Calculated properties

| crystal | symmetry | case | theory | remark | result | measured |
|---|---|---|---|---|---|---|
| MnB2 | P6/mmm | - | PBEsol | - | D(E) averaged from about 0.4 eV below to about 0.4 eV above E_F 0.270 states/eV per atom; maximum local spin moment 2.177 μ_B | ordered moment = 2.6 μB (for Mn, 77 K) |
| orthorhombic PtNiGeSi | Pmn2_1, No. 31 | - | SevenNet-l3i5 (machine-learned potential) | without LO-TO splitting | highest optical phonon frequency at Γ 321 cm-1 | - |
| (11-20)-oriented hexagonal HfSe surface | P-6m2, No. 187 | 7.0 Å film | LDA | doubtful | D(E) averaged from about 0.2 eV below to about 0.2 eV above E_F 0.508 states/eV per atom | - |
| Cd4SeSTe2 | Pm | - | HSE06 | - | calculated bandgap energy 1.00 eV | - |
| NbMo | Cmmm | (100) surface, 6.5 Å film | PBE | - | average distance from each atom to its closest neighbor 2.648 angstrom; slab thickness between the outermost nuclei 4.753 angstrom; min. internuclear distance 2.627 angstrom | - |
| (0001)-oriented rhombohedral Al2S3 surface | R-3c, No. 167 | 5.4 Å film | PBEsol | - | γ_surf 0.55 J/m2 | - |
| orthorhombic ordered Ge0.5Si0.5O2 | C222_1, No. 20 | P substituting for O (P_O) (site 1 of 2), 1 in 16 | LDA | - | net spin magnetic moment per cell 1 μ_B; maximum local spin moment 0.363 μ_B | - |
| trigonal ordered GaTe0.5Se0.5 | P3m1, No. 156 | 2D sheet, 2 layers | LDA | doubtful | electron affinity 4.64 eV | - |
| SiS2-type BeI2 | - | B substituting for Be (B_Be), 10% B | LDA | doubtful | net spin magnetic moment per cell 1 μ_B | - |
| (110)-oriented B1 ZrN surface | - | 8.0 Å film | LDA | - | D(E) averaged from about 0.2 eV below to about 0.2 eV above E_F 0.522 states/eV per atom | - |
| tetragonal NbMoRu2 | P4/mmm, No. 123 | vanadium substituting for Nb, 1 in 8 | PET-OMat-S (machine-learned potential) | - | ΔE_sub -0.07 eV | - |
| tetragonal ordered In0.25Ga0.25Al0.5N | I-4, No. 82 | Ge substituting for Al (Ge_Al) (site 2 of 2), 1 in 8 | PBE | - | ΔE_sub 3.58 eV | - |
| HfTiS4 | P-3m1 | As substituting for S (next to 3 Ti), 1 in 16 | PBE+D3(BJ) | doubtful | net spin magnetic moment per cell 0.253 μ_B; maximum local spin moment 0.052 μ_B | - |
| trigonal WSSe | P-3m1, No. 164 | N substituting for S (N_S), under +1.5% of biaxial strain in the (0001) plane (on the ordered crystal's own axes), 1 in 8 | PBE+D3(BJ) | - | ΔE_sub 1.75 eV | - |
| (010)-oriented monoclinic ordered YSc0.5Ga0.5N2 surface | Cm, No. 8 | 4.9 Å film | MACE-MPA-0 (machine-learned potential) | - | γ_surf 2.04 J/m2 | - |
| Al5PAs4 | R3m | (11-20) surface, 4.0 Å film | PBE | - | valence band maximum below the vacuum level 5.71 eV | - |
| trigonal ordered MoSe0.5Te1.5 | P3m1, No. 156 | Br substituting for Te (Br_Te) (site 1 of 3), 1 in 12 | r²SCAN | doubtful: it includes the strain energy of another functional's geometry | ΔE_sub 0.61 eV | - |
| rhombohedral TaSiC2 | R3m, No. 160 | neutral interstitial H (H_i), 28-atom cell | PBE | - | D(E) averaged from about 0.4 eV below to about 0.4 eV above E_F 0.310 states/eV per atom | - |
| trigonal ZrPI | P3m1, No. 156 | 2D sheet, 1 layer | LDA | doubtful | electron affinity 4.95 eV | - |
| Ni2InSb | Pmn21 | (100) surface, 5.7 Å film | AM05 | - | work function φ 4.31 eV | - |
| monoclinic TiSiCO6 | P2, No. 3 | - | PBE | - | mean interatomic distance between silicon and its 4 nearest neighbouring atoms 1.631 angstrom; mean interatomic distance between carbon and its 4 nearest neighbouring atoms 1.387 angstrom | - |
| Cu2As | P4/nmm | (001) surface, 17.8 Å film | PBEsol+D3(BJ) | doubtful: it includes the strain energy of another functional's geometry | γ_surf 1.51 J/m2 | - |
| orthorhombic Al3AsPSb | C222_1, No. 20 | - | PBEsol | - | mean interatomic distance between phosphorus and its 4 nearest neighbouring atoms 2.402 angstrom | - |
| (110)-oriented InSb surface | - | 9.2 Å film | revPBE | - | calculated bandgap energy 0.90 eV | bulk InSb (F-43m): band gap = 0.17 eV (298 K) |